Simulation summary

[DFT (LDA)] Ag₈Al (space group No. 139), biaxial ε_∥ = +3%, (110) plane: density of states within about 0.2 eV of the Fermi level = 0.285 states/eV per atom
[DFT-PBEsol] A15 Mo₃Al (space group No. 223): density of states within about 0.2 eV of the Fermi level = 0.434 states/eV per atom